First-principles data

ZrGa3 (P63/mmc) by DFT (r2SCAN) -> net spin moment 0.00 Bohr magnetons per atom
rubidium lead yttrium telluride RbPbY$_{4}$Te$_{4}$ (#166) by DFT (r2SCAN) -> net spin moment 0.00 Bohr magnetons per atom
sodium bismuth oxide Na$_{4}$Bi$_{2}$O$_{5}$ (#164) by DFT (r2SCAN) -> net spin moment 0.00 Bohr magnetons per atom
sodium lanthanum ruthenium hydride NaLaRuH$_{6}$ (#216) by DFT-PBE -> net spin moment 0.00 Bohr magnetons per atom
Th2(CN2)N2 (P-1) by r2SCAN+rVV10 -> net spin moment 0.00 Bohr magnetons per atom
ZrMn2Si2 (I4/mmm) by DFT (r2SCAN) -> net spin moment 0.89 Bohr magnetons per atom
gadolinium magnesium antimonide Gd$_{2}$MgSb$_{4}$ (#115) by r2SCAN+rVV10 -> net spin moment 0.00 Bohr magnetons per atom
YBeScO4 (Pnma) by DFT (r2SCAN) -> net spin moment 0.00 Bohr magnetons per atom
Gd8C3S6 (P-31m) by DFT-PBE -> net spin moment 1.65 Bohr magnetons per atom
magnesium (#139) by DFT (r2SCAN) -> net spin moment 0.00 Bohr magnetons per atom
LiMg$_{2}$PS (#160) by DFT (r2SCAN) -> net spin moment 0.00 Bohr magnetons per atom
Y-Mn-Al compound Y$_{4}$Mn$_{5}$Al$_{3}$ (#12) by r2SCAN+rVV10 (remark: the magnetic order is undecided) -> net spin moment 0.00 Bohr magnetons per atom